According to r2SCAN meta-GGA, W at the Ru(0001)/O-terminated α-quartz SiO$_2$(0001) coincidence interface (site of lowest segregation energy, one solute atom per 0.82 nm², near-coincidence match of 13:4 surface cells, in-plane rotation 13.9°, misfit accommodated by straining SiO$_2$ -0.9% and -0.9%) (remark: an idealized interface, with no sites tried inside the SiO2) has a shortest W-O distance from the solute of 1.99 Å, a shortest W-Ru distance from the solute of 2.66 Å, a Bader charge of the W solute of 1.42 e and a Voronoi volume of the W solute of 12.9 Å³.